DFT results

## CsK2CrO4 in I-42m, tetragonal
r2SCAN+U results
density: 3.44 g/cm^3
energy relative to the most stable decomposition products: 29 meV per atom

## ScPtSi2 in Pnma, orthorhombic
r²SCAN results
density: 7.25 g/cm^3
energy relative to the most stable decomposition products: 50 meV per atom
cohesive energy: 5.66 eV per atom
electronic DOS g(E_F): 0.37 per eV per atom

## Sc11Ga20WO48 in P1
r²SCAN results
density: 5.50 g/cm^3
cohesive energy: 5.67 eV per atom

## CaAg2S2 in P-3m1
r²SCAN results
density: 5.13 g/cm^3
energy relative to the most stable decomposition products: 21 meV per atom
cohesive energy: 3.78 eV per atom

## Y3TaN4 in Cmmm
r²SCAN results
density: 7.90 g/cm^3
energy relative to the most stable decomposition products: 67 meV per atom
cohesive energy: 6.68 eV per atom
electronic DOS g(E_F): 0.21 per eV per atom

## InRuO4 in I4_1md, tetragonal
r²SCAN results
density: 6.58 g/cm^3
energy relative to the most stable decomposition products: 32 meV per atom
cohesive energy: 4.68 eV per atom

## HfPt3 in Pmmn, orthorhombic
r²SCAN results
density: 19.57 g/cm^3
energy relative to the most stable decomposition products: 86 meV per atom
cohesive energy: 6.92 eV per atom
electronic DOS g(E_F): 0.30 per eV per atom

## Na2MgAlF7 in Imma
r2SCAN+rVV10 results
density: 3.03 g/cm^3
energy relative to the most stable decomposition products: -1 meV per atom
cohesive energy: 4.89 eV per atom
experimental value: density 2.96 g/cm³ (weberite, specific gravity of mineral)

## SrHf3N4 in R-3m, rhombohedral
r²SCAN results
density: 10.99 g/cm^3
energy relative to the most stable decomposition products: 15 meV per atom
cohesive energy: 6.76 eV per atom
electronic DOS g(E_F): 0.20 per eV per atom

## V3Cr4 in R3m
r²SCAN results
density: 6.73 g/cm^3
energy relative to the most stable decomposition products: 34 meV per atom
cohesive energy: 3.96 eV per atom
electronic DOS g(E_F): 0.49 per eV per atom

## Hg2CdZnS4 in I-4, tetragonal
r2SCAN+rVV10 results
density: 6.19 g/cm^3
energy relative to the most stable decomposition products: 28 meV per atom
cohesive energy: 2.63 eV per atom

## orthorhombic calcium tin oxide
r2SCAN+rVV10 results
density: 5.59 g/cm^3
energy relative to the most stable decomposition products: -30 meV per atom
cohesive energy: 5.40 eV per atom
experimental value: density 5.572 g/cm³ (perovskite type, X-ray cell volume)